Formula & Space group & System & Method & Result \\
\hline
trigonal Ga$_{2}$Al$_{2}$SiCO$_{2}$ & P3m1 & 1 + 1 superlattice & TPSS & average DOS within approximately ±0.4 eV of the Fermi level 0.254 states/eV per atom \\
ZrSnGeSiO8 & Pm & 1 + 1 superlattice & HSE06@PBE & computed band gap E$_{g}$ 3.75 eV \\